{"formula": "monoclinic gallium oxide", "case": "Mg incorporated on the Ga sublattice (Mg_{Ga}), octahedral Ga site, -1 charge state, free-carrier scattering neglected, defect concentration 1×10²⁰ cm⁻³", "xc": "r2SCAN + T-matrix and Boltzmann transport", "remark": "this method missed its lab check on dopants that give free carriers", "mean inverse phonon lifetime at 1.5 THz from the defect mass difference alone [ns⁻¹]": 0.16, "mean inverse phonon lifetime at 2 THz from the defect mass difference alone [ns⁻¹]": 0.56, "mean inverse phonon lifetime at 3 THz from the defect mass difference alone [ns⁻¹]": 2.3, "mean inverse phonon lifetime at 4 THz from the defect mass difference alone [ns⁻¹]": 11, "mean inverse phonon lifetime at 6 THz from the defect mass difference alone [ns⁻¹]": 41}